Q: What does HSE06 give for Rh at an interstitial site (Rhᵢ) in monoclinic hafnium dioxide (space group No. 14) (charge 0, spin 1/2, about C1 symmetry, nucleus: O with 3 Hf at 2.09 to 2.23 Å and 1 Rh at 2.11 Å, 2.11 Å from the atom with the most spin) (remark: this charge is never the stable one)?
A: The ¹⁷O isotropic hyperfine coupling constant is -24.6 MHz, the uniaxial hyperfine constant b of the oxygen-17 nucleus (A∥ = a + 2b) is -9.82 MHz, the ¹⁷O CQ is -2.75 MHz, the quadrupole asymmetry parameter is 0.54, the Voronoi atomic spin population ρ is 0.055 electrons and the l = 0 projected spin population in the atom's PAW sphere is 0.003 electrons.

Q: What does HSE06 give for Ag on Al's site in alpha-Al2O3 (space group R-3c) (charge -1, spin 1/2, about C1 symmetry, nucleus: O with 3 Al at 1.83 to 1.97 Å and 1 Ag at 2.17 Å, 2.17 Å from the atom with the most spin)?
A: The ¹⁷O isotropic hyperfine coupling constant is -59.0 MHz, the uniaxial hyperfine constant b of the oxygen-17 nucleus (A∥ = a + 2b) is -23.7 MHz, the ¹⁷O CQ is 2.31 MHz, the quadrupole asymmetry parameter is 0.78, the Voronoi atomic spin population ρ is 0.135 electrons and the l = 0 projected spin population in the atom's PAW sphere is 0.008 electrons.

Q: What does PBEsol on HSE06 geometries give for an Y–vacancy defect pair (Y_Hf–V_O) in ordered Hf₀.₅Zr₀.₅O₂ (space group No. 7) (polar orthorhombic phase, Hf and Zr in alternate (001) planes, charge 0, spin 1/2, on the O site with 2 Hf and 1 Zr at a mean 2.11 Å, about C1 symmetry, nucleus: O with 2 Hf at 2.08 to 2.34 Å and 2 Zr at 2.17 to 2.22 Å, 2.22 Å from the atom with the most spin)?
A: The ¹⁷O isotropic hyperfine coupling constant is -10.3 MHz, the uniaxial hyperfine constant b of the oxygen-17 nucleus (A∥ = a + 2b) is -4.02 MHz and the Voronoi atomic spin population ρ is 0.067 electrons.

Task: estimate the HSE06 result for a Nb–Y defect pair (Nb_Zr–Y_Zr) in monoclinic zirconium oxide (space group No. 14) (charge -1, spin 1/2, about C1 symmetry, nucleus: O with 3 Zr at 2.12 to 2.29 Å and 1 Nb at 2.20 Å, 2.2 Å from the atom with the most spin).
Answer: ¹⁷O isotropic hyperfine coupling constant 0.54 MHz, uniaxial hyperfine constant b of the oxygen-17 nucleus (A∥ = a + 2b) -3.30 MHz, Voronoi atomic spin population ρ 0.029 electrons and local p-channel spin population (PAW-sphere projection) 0.006 electrons